Task: estimate the r2SCAN result for NiCuAl2 (R3m).
Answer: N(E) within ~0.2 eV of E_F 0.333 states/eV per atom, direction-averaged Drude plasma frequency 5.873 eV, intraband plasma frequency ω_p (E ∥ ab) 5.243 eV, bare c-axis plasma frequency ω_p,c 6.965 eV, ρ × λ (directional average) 11.12 10⁻¹⁶ Ω m² and basal-plane ρλ 11.24 10⁻¹⁶ Ω m²

Task: estimate the PBEsol result for Ge3SiSn2 (Imm2).
Answer: N(E) within ~0.2 eV of E_F 0.083 states/eV per atom

Task: estimate the PBEsol result for Al2Bi2In3 (C2/m) (on the lattice of In3Ga2Bi2).
Answer: N(E) within ~0.2 eV of E_F 0.414 states/eV per atom

Task: estimate the r2SCAN+SOC result for As2BaInS4 (I222).
Answer: N(E) within ~0.2 eV of E_F 0.207 states/eV per atom

Q: What does LDA give for IrNiPtTa (I-4m2)?
A: The N(E) within ~0.2 eV of E_F is 0.732 states/eV per atom and the Fermi-surface average of v_F is 3.366 10⁵ m/s.

Task: estimate the TM result for LaOs2Al2B (P4/mmm).
Answer: N(E) within ~0.2 eV of E_F 0.348 states/eV per atom

Q: What does r2SCAN give for Al3Ni5 (Cmmm) (+1% biaxial strain in the (100) plane)?
A: The N(E) within ~0.2 eV of E_F is 0.496 states/eV per atom, the strain energy per atom is 1.478 meV atom⁻¹ and the average in-plane normal stress (+ tensile, − compressive) is 1.622 GPa.

Q: What does PBEsol give for AsGaPTl (R3m)?
A: The N(E) within ~0.2 eV of E_F is 0.037 states/eV per atom.

Q: What does LDA give for Cd3Ag3Al2 (P-62m)?
A: The N(E) within ~0.2 eV of E_F is 0.296 states/eV per atom.

Q: What does WC give for FePt2V (P4/mmm) (remark: doubtful)?
A: The N(E) within ~0.2 eV of E_F is 0.812 states/eV per atom, the Fermi-surface average of v_F is 2.455 10⁵ m/s, the spin polarisation of the electronic states near the Fermi level is -88.56 % and the max. atomic spin moment m_s is 2.482 μ_B.

Task: estimate the rVV10 result for Se6Sn2Ti (C2/m) (-3% biaxial strain in the (001) plane, other dimensions held).
Answer: N(E) within ~0.2 eV of E_F 0.366 states/eV per atom, strain energy per atom 15.54 meV atom⁻¹ and average in-plane normal stress (+ tensile, − compressive) -3.515 GPa

Task: estimate the r2SCAN result for InLa2Si (P4/mmm).
Answer: N(E) within ~0.2 eV of E_F 0.597 states/eV per atom, Fermi-surface average of v_F 4.447 10⁵ m/s, direction-averaged Drude plasma frequency 3.858 eV, intraband plasma frequency ω_p (E ∥ ab) 3.812 eV, bare c-axis plasma frequency ω_p,c 3.949 eV and ρ × λ (directional average) 18.35 10⁻¹⁶ Ω m²